Calculated properties

When an ultrathin sheet of PbZnTe2 is calculated with r2SCAN meta-GGA (remark: doubtful), the IP is 5.77 eV.
We ran HSE06 hybrid DFT on a RbKAg2Te2(11-20) slab (space group P-3m1) (11.8 Å slab) and found that its IP is 4.79 eV.
When a Bi3AsSe3(010) slab (space group P2_1/m) (4.2 Å slab) is calculated with HSE06 hybrid DFT, the IP is 5.50 eV.
We ran HSE06 hybrid DFT on an orthorhombic perovskite YInO3(100) slab (5.8 Å slab) and found that its IP is 6.57 eV.
When a Na3Ca2BiO6(001) slab (space group Fddd) (10.0 Å slab) is calculated with HSE06 hybrid DFT, the IP is 5.07 eV.
We ran r2SCAN meta-GGA on a HgAlSCl(11-20) slab (space group P3m1) (3.6 Å slab) and found that its IP is 5.29 eV.
We ran DFT (PBEsol) on a ScBi2S4Cl(010) slab (space group C2/m) (7.8 Å slab) and found that its IP is 6.25 eV.
We ran r2SCAN meta-GGA on a TbSeO3Cl(010) slab (space group Pnma) (7.0 Å slab) and found that its IP is 5.73 eV.
When a Cr2O3(010) slab (space group Immm) (5.8 Å slab) is calculated with r2SCAN meta-GGA (remark: not the ground state), the IP is 4.42 eV.
We ran DFT (PBEsol) on a Mg2SSe(100) slab (space group Pmmn) (5.6 Å slab) and found that its IP is 4.66 eV.
When a Cd5SSeTe3(010) slab (space group Cm) (8.9 Å slab) is calculated with HSE06 hybrid DFT, the IP is 6.03 eV.
When a CsMgBi(100) slab (space group P4/nmm) (7.5 Å slab) is calculated with DFT (PBEsol), the IP is 3.30 eV.
When a Ga3N2P(11-20) slab (space group P3m1) (10.2 Å slab) is calculated with HSE12, the IP is 5.18 eV.
When the (010) surface of K2PbSSe (space group P21/m) (8.6 Å film) is calculated with r2SCAN meta-GGA, the IP is 3.76 eV.
We ran r2SCAN meta-GGA on a KAgC2(110) slab (space group P4/mmm) (12.0 Å slab) and found that its IP is 5.30 eV.
We ran r2SCAN meta-GGA on a BiInO3(11-20) slab (space group R3c) (11.7 Å slab) and found that its IP is 6.20 eV.
We ran HISS on a BaV2O6(010) slab (space group C2/m) (3.7 Å slab) and found that its IP is 8.75 eV.
When a CsRbHOCl(010) slab (space group Cm) (10.8 Å slab) is calculated with HSE06 hybrid DFT, the IP is 4.96 eV.
We ran TASK on a Cd2ZnSeTe2(100) slab (space group I-4m2) (6.6 Å slab) and found that its IP is 5.47 eV.
We ran DFT (PBEsol) on an InGa2Al2N5(110) slab (space group I4mm) (6.4 Å slab) and found that its IP is 4.43 eV.
We ran DFT (PBEsol) on a CaInClBr2(110) slab (space group Cmcm) (12.2 Å slab) and found that its IP is 5.76 eV.
When an ultrathin sheet of Sn3GeS4Se4 (space group Pm) (1L) is calculated with HSEsol, the IP is 6.49 eV.
When an ultrathin sheet of InSbSeTe2 is calculated with DFT (PBEsol) (remark: doubtful), the IP is 5.36 eV.
When a ScBiO3(001) slab (space group P2_1/c) (7.5 Å slab) is calculated with DFT (PBEsol), the IP is 5.77 eV.
We ran HSE06 hybrid DFT on the (11-20) surface of In4P3Sb (space group R3m) (10.7 Å film) and found that its IP is 5.19 eV.
We ran HSE06 hybrid DFT on a (100) film of CuGa2AsTe2 (about 10 Å thick (on the ordered crystal's own axes)) and found that its IP is 4.37 eV.
We ran HISS on a Ca2V2O7(110) slab (space group C2/m) (16.7 Å slab) and found that its IP is 8.52 eV.
We ran TPSS on the (001) surface of Ruddlesden-Popper Sr2TiO4 (space group I4/mmm) (18.8 Å film) and found that its IP is 3.99 eV.
We ran r2SCAN meta-GGA on a GeSi5(100) slab (space group Pmn2_1) (film thickness: 7.7 Å, termination: H) and found that its IP is 4.83 eV.
When the (100) surface of AuAsO4 (space group I-4) (9.0 Å film) is calculated with DFT-LDA, the IP is 8.07 eV.
When a neutral gallium vacancy (next to 1 In and 3 Te) in a sheet of In3Ga3STe5 (60 atoms per supercell) is calculated with r2SCAN meta-GGA (remark: doubtful), the IP is 5.33 eV.
When the (100) surface of SrBe2P2 (space group I4/mmm) (9.1 Å film) is calculated with DFT-LDA, the IP is 4.22 eV.